Computed values

Formula	Symmetry	measured	Theory	Formation enthalpy [eV/atom]
Sr₆ZnOs₂O₁₂	C2/m	-	r²SCAN	-2.41
Mn₃Ir	P4/mmm	-	r²SCAN	-0.27
Ti₂VNi₁₂Al	P6̄m2	-	r²SCAN	-0.40
Hf₂TiNi₂Pd₂As₄	Pm	-	r²SCAN	-0.77
NaSrInAs₂	C2/m	-	r2SCAN+rVV10	-0.81
RbK₂AcI₆	R3	-	r2SCAN+rVV10	-1.71
Hf₃AlC	Cmcm	-	r²SCAN	-0.68
Pd₂CuZn₉	P1̄	-	r²SCAN	-0.21
SrCaAgAu	F4̄3m	-	r²SCAN	-0.50
Rb₄Hf₃S₁₄	C2/c	-	r2SCAN+rVV10	-1.29
SiO2	Imma	SiO2 (phase not stated): formation enthalpy = -217.7 kcal/mol, or -3.147 eV/atom (298 K, crystalline)	r²SCAN	-3.00
C₅H₇BrO₂	P2₁2₁2₁	-	r2SCAN+rVV10	-0.30
RbHgCdBr₅	C2/c	-	r2SCAN+rVV10	-1.07
AgBrF₃	P1	-	r2SCAN+rVV10	-0.97
Ni₅Pt₂	C2/m	-	r²SCAN	-0.08
MoIr₂	Pnma	-	r²SCAN	-0.36
NaTlCe₂Te₄	P2/m	-	r2SCAN+rVV10	-1.40
Sr₅IrSnN₂	P4/mmm	-	r2SCAN+rVV10	-0.75
Zn6Ga5Al	C2/m	-	r²SCAN	0.08
Ba₃Eu₂Si₂N₆	C2/c	-	r²SCAN	-1.20
CeScBr₆	P3̄1m	-	r2SCAN+rVV10	-1.96
PuMn₂Si₂	I4/mmm	-	r²SCAN	-0.56
CsInNbCl₆	C2/c	-	r2SCAN+rVV10	-1.64
Y₃RhAg₂In₃	P6̄2m	-	r²SCAN	-0.61
K₂SrNpF₈	Pmmm	-	r²SCAN	-3.77
Lu(SeO3)Cl	Pnma	-	r²SCAN	-2.19
C14H12CoN8	P-1	-	r2SCAN+rVV10	0.06
Li₃Sn₂	P2₁/m	-	r²SCAN	-0.37
Ag₁₀In₆Ga	P3̄1m	-	r²SCAN	0.03
DyNi9In2	P4/mbm	-	r²SCAN	-0.22
C₃₀H₂₆N₁₂S₂	P1̄	-	r2SCAN+rVV10	0.06
Ca₃Mn₂O₇	I4/mmm	-	r2SCAN+U	-2.67